According to ωB97M-V//r²SCAN+rVV10, the reaction [C2H3O2]* + Mo(cht)(CO)3 → [C2H3O2]Mo(cht)(CO)2* + CO (Mo(cht)(CO)3 = tricarbonyl(cycloheptatriene)molybdenum) at a full inhibitor layer of acetic acid (bound by AcOH + OH* → C2H3O2* + H2O; 5.4 per nm²) on amorphous Al2O3 with 7.2 OH per nm² (1.11 nm² cell) (remark: not checked against measurements; one patch of a glass that a learned potential made; the reference layer relaxed to a lower form; the slab has a lower form) has a reaction energy (from the separated reactants to the adsorbed products) of 0.29 eV and a reaction energy (from the separated reactants to the separated products) of 0.55 eV.
According to optB88-vdW//rev-vdW-DF2, SiCl2F2(ads) → SiClF2(ads) + Cl(ads) on Ni-terminated δ-Ni2Si(100) (axes b < a < c) (remark: not checked against measurements) has a reaction energy (each species adsorbed separately) of -1.09 eV.
According to rev-vdW-DF2, the reaction H2* → 2 H* on Ru/Si-terminated CsCl-type RuSi(110) (remark: not checked against measurements) has a reaction energy (each species adsorbed separately) of -0.10 eV.
According to RPBE//rev-vdW-DF2, the Langmuir–Hinshelwood step EtCp_ad + O_ad → cyclo[C(CHCH3)CHCHCHCH]_ad + OH_ad on Ir(211) (remark: not checked against measurements) has a reaction energy (each species adsorbed separately) of 0.04 eV.
According to optB88-vdW//r²SCAN+rVV10, the reaction O-H* + Hf(NMe2)4 → O-Hf(NMe2)3* + HNMe2 (Hf(NMe2)4 = tetrakis(dimethylamido)hafnium) at a full inhibitor layer of pyrrole (bound by pyrrole + OH* → C4H4N* + H2O; 3.3 per nm²), less one molecule per cell, on a-HfO2 (6.7 OH/nm²) (simulation cell cross-section 1.19 nm²) (remark: not checked against measurements; one patch of a glass that a learned potential made) has a reaction energy (from the separated reactants to the adsorbed products) of -2.58 eV and a reaction energy (from the separated reactants to the separated products) of -1.13 eV.
According to r²SCAN+rVV10//rev-vdW-DF2, CHCHCHC(C)C(ads) → CHCHCH(ads) + CCC(ads) on mixed-terminated (Ni/Si) NiSi(111) (remark: not checked against measurements) has a reaction energy (each species adsorbed separately) of -0.75 eV.
According to r²SCAN+rVV10//rev-vdW-DF2, the reaction CCHNHC* → CCHNC* + H* on Ni(111) (remark: not checked against measurements) has a reaction energy (each species adsorbed separately) of 0.06 eV.
At the optB88-vdW//rev-vdW-DF2 level, MoOBr2(ads) → MoBr2(ads) + O(ads) on the Mo(110) surface (remark: this method puts whole depositions too far uphill) shows a reaction energy (each species adsorbed separately) of -0.79 eV.